Calculated properties

At the r²SCAN molecular dynamics level, one impact of a neutral 8 eV He atom on bare W(100) (incident along the normal, on a line that passes 1.46 Å from W at the top and 1.59 Å from W at the top, slab at 0 K, depths below the host's highest atom, negative above it) (remark: one trajectory, not a mean) shows an instantaneous penetration depth of the projectile at 0.7 fs of -3.17 Å, an instantaneous penetration depth of the projectile at 4 fs of -2.52 Å, an instantaneous penetration depth of the projectile at 7.4 fs of -1.87 Å, an instantaneous penetration depth of the projectile at 10.9 fs of -1.23 Å, an instantaneous penetration depth of the projectile at 14.9 fs of -0.59 Å and an instantaneous penetration depth of the projectile at 20.5 fs of -0.03 Å.